DFT results

* bismuth interstitial in hydrogenated silicon nitride glass (SiN:H), 20 at.% hydrogen, charge +3, Fermi level at mid-gap, mean over cells' lowest sites: r²SCAN (remark: not checked against measurements; the glass is a bond-switching model; the guest binds to a flaw of the glass in some cells) solution energy referenced to bulk Bi 5.58 eV, E_sol vs. isolated Bi atom 3.30 eV